Computed values

## Cs2PbZr3O8 [R3m]
r²SCAN results
Bader partial charge averaged over Cs sites: 0.85 e
Bader partial charge averaged over Pb sites: 1.22 e
Bader partial charge averaged over Zr sites: 2.62 e
Bader partial charge averaged over O sites: -1.35 e

## IrSn2 [Cmce]
r²SCAN results
Bader partial charge averaged over Ir sites: -1.25 e
Bader partial charge averaged over Sn sites: 0.63 e

## RhPtB [Fdd2]
r²SCAN results
Bader partial charge averaged over Rh sites: -0.03 e
Bader partial charge averaged over Pt sites: -0.22 e
Bader partial charge averaged over B sites: 0.24 e

## Ni7Al3 [C2/m]
r²SCAN results
Bader partial charge averaged over Ni sites: -0.85 e
Bader partial charge averaged over Al sites: 1.99 e